[r2SCAN+rVV10 with HSE06 band edges] Pbcn AlTaO4(010) on P42/mnm MgSb2O6(100): ΔEv (AlTaO4 relative to MgSb2O6) = 0.82 eV, ΔEc (AlTaO4 relative to MgSb2O6) = 2.53 eV
[r2SCAN+rVV10 with HSE06 band edges] Na2S5(011) (Pnma)/ZnGeN2(010) (Pna2_1) heterointerface: ΔEv (Na2S5 relative to ZnGeN2) = 0.58 eV, ΔEc (Na2S5 relative to ZnGeN2) = 0.09 eV
[r2SCAN+rVV10 with HSE06 band edges] P-3m1 MgCl2(0001) on P63mc InN(0001)A: ΔEv (MgCl2 relative to InN) = -1.43 eV, ΔEc (MgCl2 relative to InN) = 4.89 eV
[r2SCAN+rVV10 with HSE06 band edges] Ge3N4(10-10) (P31c)/AlAs(110) (F-43m) heterointerface: ΔEv (Ge3N4 relative to AlAs) = -0.52 eV, ΔEc (Ge3N4 relative to AlAs) = 1.32 eV
[r2SCAN+rVV10 with HSE06 band edges] P63mc BeO(10-10) on P42/mnm GeO2(101): ΔEv (BeO relative to GeO2) = -0.37 eV, ΔEc (BeO relative to GeO2) = 5.48 eV
[r2SCAN+rVV10 with HSE06 band edges] SbI3(10-11) (R-3)/YTaO4(010) (P2/c) heterointerface: ΔEv (SbI3 relative to YTaO4) = 1.95 eV, ΔEc (SbI3 relative to YTaO4) = -1.49 eV
[r2SCAN+rVV10 with HSE06 band edges] RbHoSe2(0001) (R-3m)/SrZn2As2(0001) (P-3m1) heterointerface (remark: 4f levels left out): ΔEv (RbHoSe2 relative to SrZn2As2) = 1.02 eV, ΔEc (RbHoSe2 relative to SrZn2As2) = 2.49 eV
[r2SCAN+rVV10 with HSE06 band edges] SrMg2As2(10-11) (P-3m1)/BN(110) (F-43m) heterointerface: ΔEv (SrMg2As2 relative to BN) = 3.28 eV, ΔEc (SrMg2As2 relative to BN) = -0.65 eV